Task: estimate the r2SCAN result for rhombohedral Ga5N2PSb2 (space group R3m) (under 7.5 GPa).
Answer: ρ 6.359 g/cm3, average nearest-neighbour interatomic distance 2.205 Å, shortest center-to-vertex distance in the P coordination polyhedron 2.302 Å, maximum first-shell P–neighbour separation r_max 2.490 Å and volumetric strain -13.35 %

Task: estimate the r2SCAN result for CoNiAgSb4 (space group C2/m) (+1% biaxial strain in the (010) plane).
Answer: maximum first-shell Co–neighbour separation r_max 2.851 Å

Task: estimate the AM05 result for orthorhombic Sc2RhCoGa4 (space group Amm2).
Answer: DOS near EF (about ±0.2 eV) 0.712 states/eV per atom

Q: What does PBEsol give for Rh2Pt2Ni3Al7 (space group P4/mmm)?
A: The incompressibility is 193 GPa.